| formula | symmetry | system | method | remark | result |
|---|---|---|---|---|---|
| cubic Sc2O3 | Ia-3 | interstitial Ru | r²SCAN | the spin is unsure; a lower state may be missing | unpaired-electron count n_unp at a net charge of +3 1; unpaired-electron count n_unp at a net charge of +2 0.0; unpaired-electron count n_unp at a net charge of +1 1; unpaired-electron count n_unp at a net charge of 0 0.0; m_loc(Ru), q = +3, PAW-sphere projection 0.81 μB; m_loc(Ru), q = +1, PAW-sphere projection 0.80 μB |
| Nb2N | P-31m | interstitial Sb | RPBE on r2SCAN geometries | not checked against measurements; a lower, disordered structure isn't counted; it pushes an atom of N off its site | heat of solution of Sb from bulk antimony 7.90 eV |
| the gas-phase dissociative ionization e⁻ + Hf(OMe)4(thf) → Hf(OMe)3(thf) + OCH3⁺ (rearranged) + 2 e⁻ | - | thf: tetrahydrofuran | r2SCAN-D4//ωB97X-D3(BJ) | not checked against measurements | thermochemical threshold at 0 K 12.29 eV |
| amorphous In2O3 | - | In atom (bonded to 6 O; 3.97 Å from the defect) at an O vacancy holding one H (charge -1; as H on metal; the missing O was bonded to 3 In; nearest metals In at 1.7 Å, In at 1.9 Å, In at 2.2 Å, In at 3.3 Å and In at 3.7 Å) | HSE06 on r2SCAN geometries | such values missed their lab check, which had only other elements; a learned potential made the glass; the structure isn't a minimum in HSE06; it may ionize in a larger cell; metals trap two of the electrons, and in HSE06 such forms are almost never as stable as charge +1 | QCC C_Q for In-115 196 MHz |
| monoclinic ZrO2 | P21/c | Tc on Zr's site, charge +1, spin 1, about C1 symmetry, nucleus: O with 1 Tc at 2.00 Å and 2 Zr at 2.10 to 2.11 Å, 2.0 Å from the atom with the most spin | DD-PBE0 on HSE06 geometries | - | isotropic part of the ¹⁷O hyperfine tensor -2.47 MHz; ¹⁷O anisotropic hfi parameter (A∥ − a)/2 -2.86 MHz; electric quadrupole interaction constant eQV_zz/h of O-17 -4.07 MHz; N↑ − N↓ in the atom's Voronoi cell 0.036 electrons |
| clean (110) surface of molybdenum | - | band of the Mo-C stretch of C bonded to three Mo and O (one mode per cell) at the reacting site after the step CoCp(CO)2 → Co(C5H5)(CO)* + CO*, 1.1 nm² supercell | r2SCAN+rVV10 | such values missed their lab check in r2SCAN+rVV10; the product may have lower forms | harm. freq. 402 cm^-1; harmonic vibrational frequency upon H-to-D isotopic substitution 402 cm^-1 |
| α-cristobalite SiO2(101) with 4.9 single silanols per nm² | - | band of the skeletal bend at N bonded to two C and Hf (mixed with the rock of CH3 bonded to C; the highest in wavenumber of 3 such; one mode per cell) at the reacting site after the step O-H* + Hf(NEt2)4 → O-Hf(NEt2)3* + HNEt2, 1.6 nm² cell | GGA-PBEsol | not checked against measurements; the product may have lower forms | infrared intensity I⊥ (per cell, field perpendicular to the surface plane) 2.8 km/mol |
| HfO2(-111) (monoclinic, hydroxylated, 2.3 terminal OH nm⁻² + 2.3 bridging OH nm⁻²) | - | C atom (in C12H30N4W; bonded to N and 3 C; C-N 1.51 Å, C-C 1.53 to 1.54 Å) of reacted W(NtBu)2(NMe2)2 (turned into C12H31N4OW (with OH from the slab, on Hf and O)), at a coverage of 0.57/nm² | PBEsol ΔSCF on r2SCAN+rVV10 geometries | not checked against measurements; other products may be lower | core-level C 1s binding-energy shift (relative to C bonded to N and 3 C in gaseous W(NtBu)2(NMe2)2) -0.46 eV |
| GaN (gallium nitride) | - | nearest-neighbor v_N–Sn_Ga pair, charge +1, spin 1/2, about C1 symmetry, nucleus: Ga with 4 N at 1.93 to 1.95 Å, 6.51 Å from the atom with the most spin | HSE06 | the isotropic part lacks core polarization | A_iso(⁶⁹Ga) 47.5 MHz; b(⁶⁹Ga) (axial hf term, A∥ = a + 2b) 2.23 MHz |
| indium gallium oxide (amorphous, 1 In per 2 Ga) | - | O atom (bonded to 3 Ga; 2.57 Å from the defect) at interstitial H (charge -1; as a hydroxyl; nearest metals Ga at 2.5 Å, Ga at 2.6 Å, In at 2.6 Å, Ga at 2.8 Å and In at 2.8 Å) | LAK on r2SCAN geometries | such values missed their lab check; a learned potential made the glass; metals trap two of the electrons, and in HSE06 such forms are almost never as stable as charge +1; includes a lasting rearrangement of the glass | nuclear quadrupole coupling constant C_Q of ¹⁷O 3.89 MHz |
| clean (001)-oriented C54 TiSi2 surface | - | surface Ti atom (bonded to 8 Si, and to Cl of the adsorbate; level with the adsorbate-free surface's top heavy atom; one of 3 alike) beside reacted WCl5 (split into Cl4W (on Si and Ti) and Cl (on Ti)), at a coverage of 0.64/nm² | r2SCAN on r2SCAN+rVV10 geometries | the thin slab distorts; the surface is metastable, as it has a lower form; other products may be lower | Bader charge on Ti in the ground state 1.28 e; net Bader charge of the core-ionized titanium atom, core-hole charge included 0.89 e; on-site spin magnetic moment μs of Ti (ground state, no core hole) -0.01 μB; site-resolved Ti spin moment after core-hole creation 0.19 μB; spread of the Ti 2p3/2 initial-state shifts across like atoms (highest minus lowest) 0.28 eV |
| unpassivated germanium (100) in the p(2×2) tilted-dimer structure | - | Cl atom (in Cl3Ti; bonded to Ti; Cl-Ti 2.19 Å) of the adsorbed product of the step TiCl4 → TiCl3* + Cl*, at a coverage of 0.78/nm² | PBEsol ΔSCF on r2SCAN+rVV10 geometries | not checked against measurements; the product may have lower forms; less sure, as electrons probably drifted into a level that the hole pulls down | chemical shift ΔEb of the chlorine 2p3/2 binding energy relative to chlorine bonded to titanium in TiCl4 vapour -2.21 eV |
| m-ZrO2(-111) fluorinated to 18.0 F per nm² | - | reaction Zr(CH3)2* + F* + CH4(g) → Zr(CH3)3* + HF(g) at a top Zr atom (originally bonded to 6 F; already out on the surface, 6.4 Å from its lattice site), reconstructed surface, 1.33 nm² cell | r2SCAN+rVV10 | not checked against measurements; includes a rearrangement of the surface; the last uptake includes an O atom's return to its site; the surface has many rebuilt forms, and lower ones may exist; the surface is metastable, as it has a lower form | ΔE_rxn for the ligand-uptake step 2.48 eV |
| indium zinc oxide (amorphous, 2 In per 1 Zn) | - | O atom (of those within 4 Å) whose 1s level changes most at an O vacancy (charge +2) | LAK with a full core hole on r2SCAN geometries | such values missed their lab check; a learned potential made the glass; some sites aren't minima in HSE06; some sites include a lasting rearrangement of the glass | mean O K-edge absorption onset over the 4 sites bonded to 3 In (cross-section threshold 0.25 Mb, 1 eV broadening, calibrated to the measured ZnO peak) 530.98 eV; O K-edge absorption onset averaged over the 9 sites bonded to 3 In and 1 Zn (0.25 Mb threshold, 1 eV broadening, calibrated to the measured ZnO peak) 531.28 eV; mean O K-edge absorption onset over the 12 sites bonded to 4 In (cross-section threshold 0.25 Mb, 1 eV broadening, calibrated to the measured ZnO peak) 531.13 eV; O K-edge XAS centroid (528–548 eV, 1 eV broadening, calibrated to the measured ZnO peak, averaged over 35 sites) 538.17 eV; spectral centre of mass of the O K-edge absorption (528 to 548 eV, 1 eV smearing, calibrated using the measured peak of ZnO, minimum among 35 sites) 537.80 eV; center of gravity of the O K-edge absorption spectrum between 528 and 548 eV (broadened by 1 eV, calibrated against the measured peak of ZnO, highest of 35 sites) 538.51 eV |
| amorphous 2:1:3 indium-gallium-zinc oxide | - | Zn atom (bonded to 5 O; 2.58 Å from the defect) at interstitial H (charge -1; as a hydroxyl; nearest metals In at 2.3 Å, In at 2.5 Å, Zn at 2.5 Å, Zn at 2.6 Å and Zn at 2.7 Å) | HSE06 on r2SCAN geometries | such values missed their lab check; a learned potential made the glass; metals trap two of the electrons, and in HSE06 such forms are almost never as stable as charge +1; the sign means little, as η is near 1 | ⁶⁷Zn NQCC (C_Q) 21.7 MHz |
| Be-doped layered hexagonal ZnO (8.33% of cation sites, layers held flat) | - | in-plane lattice fixed to that of wurtzite (0001) at 0% biaxial strain, one Zn44Be4O48 special quasirandom structure | GGA-PBEsol | not checked against measurements | energy relative to the wurtzite film 240.2 meV per formula unit |